[ωB97X-D3(BJ)] gas-phase ligand-exchange TS for BBr3 + SiH(CH3)3 → BHBr2 + SiBr(CH3)3, singlet path: distance between the Si and Br atoms of the bond being made = 2.68 Å, Mayer bond index for the forming Si-Br bond = 0.42
[ωB97X-D3(BJ)] gas-phase ligand-exchange TS for WH2Br3 + SiH4 → WH3Br2 + SiH3Br, doublet path: distance between the Si and Br atoms of the bond being made = 2.40 Å, Mayer bond index for the forming Si-Br bond = 0.77
[ωB97X-D3(BJ)] gas-phase TS for protolytic formation of SiBr2(NH2)2 from SiBr3NH2 and NH3 with release of HBr, singlet path: r_Si–Br (breaking bond) = 3.16 Å, Mayer bond order (MBO) of the Si–Br bond being broken = 0.25, r_H–N (breaking bond) = 1.08 Å, Mayer bond order (MBO) of the H–N bond being broken = 0.77, distance between the Si and N atoms of the bond being made = 1.84 Å, Mayer bond index for the forming Si-N bond = 0.89